When an O atom (neighbours Ga at 1.92 Å (which has 4 O), In at 2.15 Å (5 O), In at 2.25 Å (6 O), In at 2.34 Å (6 O); 3.96 Å from the defect) at an O vacancy (charge +2; the missing O was bonded to 1 In and 2 Ga; nearest metals Ga at 2.1 Å, In at 2.3 Å, Ga at 2.4 Å, Ga at 3.0 Å and In at 3.5 Å) in amorphous oxide of In and Ga in the atomic ratio 1:1 (broadening of 1 eV, energy axis shifted so the ZnO peak matches experiment) is calculated with r²SCAN with half a core hole (remark: such values missed their lab check; a learned potential made the glass), the O K-edge onset energy (σ = 0.25 Mb) is 531.70 eV, the centroid energy of the O K-edge absorption spectrum between 528 and 548 eV is 538.38 eV, the position of the 1st of 2 absorption peaks at the O K edge is 533.9 eV and the energy position of oxygen K-edge XANES peak 2 of 2 is 537.6 eV.